According to DFT (PBEsol), MgIn2GeN4 [I-42m] has an elastic Debye temperature θ_D of 466.8 K.

According to DFT (PBEsol), orthorhombic ordered Cd0.2Hg0.2Zn0.6Se [Imm2, orthorhombic] (+3% biaxial strain in the (001) plane) has a directionally averaged hole effective mass (harmonic mean) of 0.124 mₑ, a strain energy E_s of 7.539 meV per atom and a mean in-plane stress σ_∥ (positive = tensile) of 1.648 GPa.

According to mBJ, rhombohedral BiLaMg2O6 [R3, rhombohedral] (remark: doubtful) has a directionally averaged hole effective mass (harmonic mean) of 3.006 mₑ.

According to PET-MAD-S 1.6 (machine-learned potential), D022 Pd3Nb [I4/mmm, tetragonal] (-1.2% biaxial strain in the (001) plane) has a strain energy E_s of 4.185 meV per atom and a mean in-plane stress σ_∥ (positive = tensile) of -3.689 GPa.

According to r2SCAN meta-GGA, orthorhombic silver antimony telluride (AgSbTe2) [Cmmm, orthorhombic] (on the lattice of AuSbTe2) has an elastic Debye temperature θ_D of 183.0 K.

At the GAM level, Sc2CoIn8 [P4/mmm] shows a formation energy of -0.13 eV/atom.

At the DD-RSH-CAM level, C6Cl2N4S2 [P21/c] shows a calculated E_g^dir of 3.035 eV.

According to r2SCAN meta-GGA, rhombohedral Co9Zr2Hf [R-3m, rhombohedral] (-1% biaxial strain in the (0001) plane) has an ε_⊥ (normal to the (0001) plane) of 0.728 %.